{"compound": "Ag5F4I", "space_group": "I4/m", "method": "DFT-LDA", "calculated band-gap energy [eV]": 0.00}
{"compound": "MnO", "space_group": "Cm", "system": "at 4 GPa", "method": "HSE", "calculated band-gap energy [eV]": 1.92, "measured": "MnO (Fm-3m) at ambient pressure: band gap 3.6 eV (298 K)"}
{"compound": "CdCoF5", "space_group": "Immm", "system": "no spin", "method": "HSE", "calculated band-gap energy [eV]": 3.61}
{"compound": "CH4N2Te", "space_group": "Pnma", "method": "rMGGAC", "calculated band-gap energy [eV]": 3.33}
{"compound": "B1 yttrium nitride", "system": "+1% [001] uniaxial strain", "method": "HLE17", "calculated band-gap energy [eV]": 0.73, "measured": "unstrained YN (Fm-3m): band gap 1.5 eV"}
{"compound": "CaBeAsH", "space_group": "P3m1", "method": "GGA-PBEsol", "calculated band-gap energy [eV]": 1.09}
{"compound": "hexagonal boron nitride", "method": "rev-vdW-DF2", "calculated band-gap energy [eV]": 3.48, "measured": "band gap 6.4 eV (hexagonal, approximate)"}
{"compound": "Pb2CdHgSe4", "space_group": "I-42m", "method": "HSEsol", "calculated band-gap energy [eV]": 0.92}